Crystal; Theory; Remark; 0 K thermochemical limit for the reaction [eV]
the gas-phase ion-pair formation e⁻ + Be(OH)2 → Be(OH)⁺ + OH⁻ + e⁻; ωB97M-V//ωB97X-D3(BJ); not checked against measurements; 12.33